{"compound": "Sr₂MnSnO₆", "space_group": "I4/m", "system": "+1.2% biaxial strain parallel to (001)", "method": "HSE06", "εzz (z normal to the (001) plane) [%]": -0.820}